{"compound": "Hf2Zr2VS10", "space_group": "C2/m", "method": "HSEsol", "maximum atom-resolved spin moment [μ_B]": 1.126}
{"compound": "FeTa2O6 (010)", "space_group": "C2/m", "system": "thickness t = 7.5 Å", "method": "GGA-PBEsol", "maximum atom-resolved spin moment [μ_B]": 3.463}
{"compound": "CsNdS2 (11-20)", "space_group": "R-3m", "system": "thickness t = 4.2 Å", "method": "HLE17", "maximum atom-resolved spin moment [μ_B]": 2.990}
{"compound": "ScCrO4 (110)", "space_group": "I41/amd", "system": "thickness t = 4.8 Å", "method": "HSE06", "maximum atom-resolved spin moment [μ_B]": 0.860}
{"compound": "NaNpCO5 (100)", "space_group": "Pmn21", "system": "thickness t = 4.9 Å", "method": "r²SCAN", "maximum atom-resolved spin moment [μ_B]": 2.149}
{"compound": "MnCdAl4O8", "space_group": "F-43m", "method": "SCAN", "maximum atom-resolved spin moment [μ_B]": 4.471, "mixing energy relative to CdAl2O4 and MnAl2O4 in the Fd-3m structure [meV per atom]": 6.148}
{"compound": "RbRuF6 (11-20)", "space_group": "R-3m", "system": "thickness t = 7.8 Å", "method": "HSE06", "maximum atom-resolved spin moment [μ_B]": 1.877}
{"compound": "Mg5MnS6", "space_group": "C2/m", "method": "vdW-DF-cx", "maximum atom-resolved spin moment [μ_B]": 4.376}